We ran HSE06 ΔSCF on r2SCAN+rVV10 geometries on a surface O atom (bonded to 2 H and Zr; donating an H bond to O; 0.5 Å above the adsorbate-free surface's top heavy atom) beside reacted EtCOOH (split into C3H5O2 (on Zr) and H (on O)) on hydroxylated monoclinic ZrO2(-111), with 4.5 bridging OH per nm² (coverage 0.75 per nm²) (remark: its lab check passed, but had no case like this; other products may be lower) and found that its EB(O 1s) (adsorbate-free surface E_vac = 0, calibrated to one experimental line) is 537.60 eV and its O 1s BE shift from the substrate signal is 2.97 eV.

When an O atom (in C8H10O2Ru; bonded to C, and to 2 W of the surface) of reacted tricarbonyl(2,3-dimethylbutadiene)ruthenium (split into C8H10O2Ru (on W) and CO (on W)) on adsorbate-free W(110) (adsorption density 0.88 nm⁻²) is calculated with RPBE ΔSCF on r2SCAN+rVV10 geometries (remark: its lab check passed, but had no case like this; other products may be lower), the Fermi-referenced O 1s XPS binding energy calibrated to a single measured peak is 531.30 eV.

When a surface O atom (bonded to 5 Al; 2.2 Å below the adsorbate-free surface's top heavy atom; one of 2 alike) beside the adsorbed product of the step HfCl4 → HfCl3* + Cl* on clean α-Al2O3(0001) (adsorption density 0.73 nm⁻²) is calculated with HSE06 ΔSCF on r2SCAN+rVV10 geometries (remark: its lab check passed, but had no case like this; the product may have lower forms), the EB(O 1s) (adsorbate-free surface E_vac = 0, calibrated to one experimental line) is 535.79 eV and the O 1s BE shift from the substrate signal is 0.56 eV.

We ran RPBE ΔSCF on r2SCAN+rVV10 geometries on an O atom (bonded to H and C, and to 2 Mo of the surface) of intact adsorbed EtOH on p(2×1)-O/Mo(110) (0.5 ML, threefold hollow) (adsorption density 0.89 nm⁻²) and found that its Fermi-referenced O 1s XPS binding energy calibrated to a single measured peak is 533.83 eV.

We ran PBEsol ΔSCF on r2SCAN+rVV10 geometries on a surface O atom (bonded to 3 Hf, and to Hf of the adsorbate; 0.5 Å below the adsorbate-free surface's top heavy atom; one of 2 alike) beside the adsorbed product of the step Hf(NEtMe)4 → Hf(NEtMe)3* + NEtMe* on bare monoclinic-phase HfO2 (-111) substrate (adsorption density 0.76 nm⁻²) (remark: its lab check passed, but had no case like this; the product may have lower forms) and found that its EB(O 1s) (adsorbate-free surface E_vac = 0, calibrated to one experimental line) is 535.65 eV and its O 1s BE shift from the substrate signal is 0.00 eV.

We ran r2SCAN ΔSCF on HSE06 geometries on the mean line of the regular O atoms inside the amorphous InGaZn4O7 in a stack of amorphous HfO2 film on amorphous InGaZn4O7 (remark: one small model of the interface) and found that its XPS binding energy of O 1s from the valence-band edge of amorphous InGaZn4O7, with single-line calibration to experiment is 528.72 eV.

We ran r2SCAN ΔSCF on r2SCAN+rVV10 geometries on a surface O atom (bonded to Ir, and to P of the adsorbate; 0.9 Å above the adsorbate-free surface's top heavy atom) beside reacted PCl3 (split into Cl2P (on Ir and O) and Cl (on Ir)) on Ir(111) slab with a p(2×2) array of O adatoms in threefold fcc positions (¼ monolayer) (adsorption density 0.98 nm⁻²) (remark: its lab check passed, but had no case like this; other products may be lower) and found that its Fermi-referenced O 1s XPS binding energy calibrated to a single measured peak is 530.30 eV.

We ran HSE06 ΔSCF on r2SCAN+rVV10 geometries on a surface O atom (bonded to H and Si, and to Zr of the adsorbate; 0.2 Å above the adsorbate-free surface's top heavy atom) beside intact adsorbed ZrBr4 on hydroxylated α-cristobalite SiO2(101) (single silanols, 4.9 OH/nm²) (adsorption density 0.61 nm⁻²) (remark: its lab check passed, but had no case like this) and found that its EB(O 1s) (adsorbate-free surface E_vac = 0, calibrated to one experimental line) is 539.84 eV and its O 1s BE shift from the substrate signal is 1.89 eV.

When an O atom (bonded to Si and Ti of the surface; one of 2 alike) of reacted O3 (split into 3 × O (on Si and Ti)) on clean C54-TiSi2(001) (adsorption density 0.64 nm⁻²) is calculated with PBEsol ΔSCF on r2SCAN+rVV10 geometries (remark: its lab check passed, but had no case like this; the thin slab distorts; the surface is metastable, as it has a lower form; other products may be lower), the Fermi-referenced O 1s XPS binding energy calibrated to a single measured peak is 530.38 eV.

When an O atom (in C8H10ORu; bonded to C, and to Ru of the surface) of reacted RuCpEt(CO)2 (split into C8H10ORu (on Ru) and CO (on Ru)) on adsorbate-free Ru(0001) (adsorption density 0.99 nm⁻²) is calculated with r2SCAN ΔSCF on r2SCAN+rVV10 geometries (remark: its lab check passed, but had no case like this; other products may be lower), the Fermi-referenced O 1s XPS binding energy calibrated to a single measured peak is 531.37 eV.

When an O atom (bonded to C and Al; accepting an H bond from O) of intact adsorbed AlMe2(OiPr) on (OH + H)/Si(100)-(2×1) (one pair per dimer, all OH on one side of the row) (adsorption density 0.85 nm⁻²) is calculated with PBEsol ΔSCF on r2SCAN+rVV10 geometries (remark: its lab check passed, but had no case like this), the EB(O 1s) (adsorbate-free surface E_vac = 0, calibrated to one experimental line) is 535.46 eV.

When an O atom (in ClMoO2; bonded to Mo, and to In of the surface; one of 2 alike) of reacted MoO2Cl2 (split into ClMoO2 (on In and O) and Cl (on In)) on bare bixbyite In2O3(111) (coverage 0.56 per nm²) is calculated with r2SCAN ΔSCF on r2SCAN+rVV10 geometries (remark: its lab check passed, but had no case like this; other products may be lower), the EB(O 1s) (adsorbate-free surface E_vac = 0, calibrated to one experimental line) is 536.48 eV, the O 1s BE shift from the substrate signal is 1.54 eV, the initial-state component of the O 1s binding energy shift with respect to the substrate line is 1.28 eV and the final-state relaxation term in BE(O 1s) − BE(substrate O 1s) is 0.26 eV.

We ran r2SCAN ΔSCF on r2SCAN+rVV10 geometries on a surface O atom (bonded to H and Ga, and to In of the adsorbate; 0.8 Å above the adsorbate-free surface's top heavy atom) beside intact adsorbed InCp on amorphous InGaZnO4 surface with OH at an areal density of 6.9 nm⁻² (adsorption density 0.86 nm⁻²) (remark: its lab check passed, but had no case like this; one small patch, and a learned potential made the glass; the surface is metastable, as it has a lower form; partly dissociated, with a bond stretched by over 18%) and found that its EB(O 1s) (adsorbate-free surface E_vac = 0, calibrated to one experimental line) is 536.40 eV, its O 1s BE shift from the substrate signal is 1.86 eV, its initial-state component of the O 1s binding energy shift with respect to the substrate line is 0.69 eV and its final-state relaxation term in BE(O 1s) − BE(substrate O 1s) is 1.17 eV.

When an O atom (bonded to 3 Hf at 2.02 to 2.12 Å; 4.2 Å into the amorphous HfO2 from the electrode's outer plane) in a stack of amorphous HfO2 and amorphous SiO2 between TiN(001) electrodes with 1.7 more O per nm² is calculated with PBEsol ΔSCF on r2SCAN geometries (remark: atoms' shifts narrowly missed their lab check; one small model of the interface; the oxide's binding energies are probably too high), the XPS binding energy of O 1s with respect to the Fermi level, calibrated to a single experimental line is 531.53 eV.

We ran r2SCAN ΔSCF on r2SCAN+rVV10 geometries on a surface O atom (bonded to 5 Mg, and to Al of the adsorbate; 0.2 Å above the adsorbate-free surface's top heavy atom) beside intact adsorbed AlMe3 on MgO(100) (clean surface) (adsorption density 0.71 nm⁻²) (remark: its lab check passed, but had no case like this) and found that its EB(O 1s) (adsorbate-free surface E_vac = 0, calibrated to one experimental line) is 534.78 eV, its O 1s BE shift from the substrate signal is 0.91 eV, its initial-state component of the O 1s binding energy shift with respect to the substrate line is 1.03 eV and its final-state relaxation term in BE(O 1s) − BE(substrate O 1s) is -0.12 eV.

When an O atom (bonded to 2 Hf at 1.99 to 2.00 Å and 1 Ti at 2.04 Å; 2.1 Å into the monoclinic HfO2(001) from the electrode's outer plane) in a stack of TiN(111)–monoclinic HfO2(001)–TiN(111) sandwich structure is calculated with r2SCAN ΔSCF (remark: atoms' shifts narrowly missed their lab check; one small model of the interface; the oxide's binding energies are probably too high), the XPS binding energy of O 1s with respect to the Fermi level, calibrated to a single experimental line is 531.00 eV.

We ran r2SCAN ΔSCF on r2SCAN+rVV10 geometries on an O atom (bonded to Mo, and to Co of the surface) of intact adsorbed MoO2Cl2 on adsorbate-free Co(0001) (adsorption density 1.19 nm⁻²) (remark: its lab check passed, but had no case like this; partly dissociated, with a bond stretched by over 18%; at best metastable, as a reacted form is lower) and found that its Fermi-referenced O 1s XPS binding energy calibrated to a single measured peak is 530.01 eV.

We ran PBEsol ΔSCF on r2SCAN geometries on an O atom (bonded to 1 Al at 1.87 Å and 2 Hf at 2.02 to 2.21 Å; 1.7 Å into the monoclinic HfO2(001) from the electrode's outer plane) in a stack of Ti3AlC(001)/m-HfO2(001)/Ti3AlC(001) MIM structure (remark: atoms' shifts narrowly missed their lab check; one small model of the interface; the stack's own moments are left out; the oxide's binding energies are probably too high) and found that its XPS binding energy of O 1s with respect to the Fermi level, calibrated to a single experimental line is 531.10 eV.

We ran PBEsol ΔSCF on r2SCAN geometries on an O atom (bonded to 3 Al at 1.91 to 2.00 Å and 1 Ti at 2.04 Å; 2.0 Å into the amorphous Al2O3 from the electrode's outer plane) in a stack of amorphous Al2O3 layer between (001)-oriented TiN electrodes with an additional 5.2 oxygen atoms per square nanometre (remark: atoms' shifts narrowly missed their lab check; one small model of the interface; the stack has a lower, rebuilt form; the oxide's binding energies are probably too high) and found that its XPS binding energy of O 1s with respect to the Fermi level, calibrated to a single experimental line is 530.85 eV.

When hydroxylated bixbyite Y2O3(111), with 3.1 bridging OH per nm² is calculated with HSE06 ΔSCF on r2SCAN+rVV10 geometries (remark: its lab check passed, but had no case like this), the O 1s core ionization energy at an interior site around 4 Å deep (from the vacuum level, calibrated to one experimental peak) is 532.81 eV.

When an O atom (in C2H4O; bonded to C, and to Si of the surface) of reacted MeCHO (turned into C2H6NO (with NH2 from the slab, on Si)) on amorphous Si2N2O with 1.7 NH2, 3.4 OH and 3.4 NH per nm² (adsorption density 0.85 nm⁻²) is calculated with HSE06 ΔSCF on r2SCAN+rVV10 geometries (remark: its lab check passed, but had no case like this; one small patch, and a learned potential made the glass; the surface is metastable, as it has a lower form; other products may be lower), the EB(O 1s) (adsorbate-free surface E_vac = 0, calibrated to one experimental line) is 537.18 eV and the O 1s BE shift from the substrate signal is 0.86 eV.

When an O atom (bonded to H and Si, and to Ru of the surface) of intact adsorbed SiMe3(OH) on RuAl(110) (clean surface) (adsorption density 1.00 nm⁻²) is calculated with r2SCAN ΔSCF on r2SCAN+rVV10 geometries (remark: its lab check passed, but had no case like this), the Fermi-referenced O 1s XPS binding energy calibrated to a single measured peak is 532.69 eV.

We ran r2SCAN ΔSCF on r2SCAN+rVV10 geometries on a surface O atom (bonded to H and 2 Zn; accepting an H bond from O; 0.2 Å above the adsorbate-free surface's top heavy atom) beside the adsorbed product of the step O-H* + GaMe3 → O-GaMe2* + CH4 on (0001)-oriented wurtzite-phase ZnO, surface-hydroxylated to 5.6 bridging OH groups/nm² (adsorption density 0.92 nm⁻²) (remark: its lab check passed, but had no case like this; the slab has an unscreened polarization field; the slab's own field lowers the top's lines by roughly 0.2 eV against the substrate's; the product may have lower forms) and found that its EB(O 1s) (adsorbate-free surface E_vac = 0, calibrated to one experimental line) is 534.46 eV, its O 1s BE shift from the substrate signal is 1.18 eV and its initial-state component of the O 1s binding energy shift with respect to the substrate line is 0.14 eV.

We ran r2SCAN ΔSCF on r2SCAN+rVV10 geometries on an O atom (bonded to Re; one of 3 alike) of gaseous methyltrioxorhenium (ReO3Me) (isolated molecule) (remark: its lab check passed, but lacked some of these elements) and found that its O 1s BE (vs. E_vac, one-point calibration to experiment) is 538.25 eV, its O 1s core-level shift with respect to O bound to 2 H atoms in gaseous H2O is -1.65 eV, its O 1s CLS in the initial-state approximation, relative to O bonded to 2 H in an isolated H2O molecule is 1.28 eV and its screening term in ΔEB(O 1s) relative to O bound to 2 H in H2O(g) is -2.93 eV.

We ran PBEsol ΔSCF on r2SCAN+rVV10 geometries on a surface O atom (bonded to Si, and to Si of the adsorbate; accepting an H bond from N; level with the adsorbate-free surface's top heavy atom) beside the adsorbed product of the step O-H* + SiMe3(NMe2) → O-SiMe3* + HNMe2 on β-Si3N4(0001) slab terminated by 6.0 OH and 6.0 NH per square nanometer of surface (adsorption density 0.67 nm⁻²) (remark: its lab check passed, but had no case like this; the surface is metastable, as it has a lower form; the product may have lower forms) and found that its EB(O 1s) (adsorbate-free surface E_vac = 0, calibrated to one experimental line) is 537.31 eV.

When an O atom (in OS; bonded to S, and to Si of the surface) of reacted SOCl2 (split into OS (on Ni and Si) and 2 × Cl (on Si)) on bare, unpassivated NiSi(010) (space group No. 62, Pnma setting, b shortest) (adsorption density 0.89 nm⁻²) is calculated with RPBE ΔSCF on r2SCAN+rVV10 geometries (remark: its lab check passed, but had no case like this; the thin slab distorts; the surface is metastable, as it has a lower form; other products may be lower), the Fermi-referenced O 1s XPS binding energy calibrated to a single measured peak is 530.90 eV.

We ran r2SCAN ΔSCF on r2SCAN+rVV10 geometries on a surface O atom (bonded to 3 Ga; level with the surface's top heavy atom; one of 4 alike) of clean (010) surface of β-Ga2O3 (remark: its lab check passed, but had no case like this; the surface is metastable, as it has a lower form) and found that its O 1s BE (vs. E_vac, one-point calibration to experiment) is 536.66 eV, its O 1s BE shift from the substrate signal is 0.32 eV, its initial-state component of the O 1s binding energy shift with respect to the substrate line is 0.39 eV and its final-state relaxation term in BE(O 1s) − BE(substrate O 1s) is -0.07 eV.

When an O atom (bonded to P) of gaseous phosphoryl chloride (POCl3) (in the isolated-molecule limit) is calculated with HSE06 ΔSCF on r2SCAN+rVV10 geometries, the O 1s BE (vs. E_vac, one-point calibration to experiment) is 537.88 eV and the O 1s core-level shift with respect to O bound to 2 H atoms in gaseous H2O is -2.02 eV.

We ran RPBE ΔSCF on r2SCAN+rVV10 geometries on an O atom (bonded to C; O-C 1.14 Å) of intact adsorbed CoCp(CO)2 on CoSi2(111) without adsorbates, its outer trilayer consisting of one Co plane between two Si planes (adsorption density 0.91 nm⁻²) (remark: its lab check passed, but had no case like this; partly dissociated, with a bond stretched by over 18%) and found that its Fermi-referenced O 1s XPS binding energy calibrated to a single measured peak is 532.89 eV.